crystal	space group	method	result
Pd3S4	Fd-3m	r2SCAN	ωp 1.89 eV; rms Fermi velocity ⟨v_F²⟩^(1/2) 2.99 ×10⁵ m/s; bulk resistivity × electron mean free path 43.7 ×10⁻¹⁶ Ω m²
VRh₂Ir₈	C2/m	r2SCAN	ωp 5.18 eV; rms Fermi velocity ⟨v_F²⟩^(1/2) 3.97 ×10⁵ m/s; bulk resistivity × electron mean free path 8.08 ×10⁻¹⁶ Ω m²; minimum plasma frequency 5.02 eV; highest plasma frequency ωp in any direction 5.29 eV; ρ × λ (best axis) 7.66 ×10⁻¹⁶ Ω m²
SmRh₆Ge₄	P6̄m2	r2SCAN	ωp 3.13 eV; rms Fermi velocity ⟨v_F²⟩^(1/2) 4.10 ×10⁵ m/s; bulk resistivity × electron mean free path 22.7 ×10⁻¹⁶ Ω m²; minimum plasma frequency 2.89 eV; highest plasma frequency ωp in any direction 3.55 eV; ρ × λ (best axis) 18.5 ×10⁻¹⁶ Ω m²
NiPt₅Cu₆	Immm	r2SCAN	ωp 5.09 eV; rms Fermi velocity ⟨v_F²⟩^(1/2) 4.56 ×10⁵ m/s; bulk resistivity × electron mean free path 10.1 ×10⁻¹⁶ Ω m²; minimum plasma frequency 4.81 eV; highest plasma frequency ωp in any direction 5.58 eV; ρ × λ (best axis) 8.49 ×10⁻¹⁶ Ω m²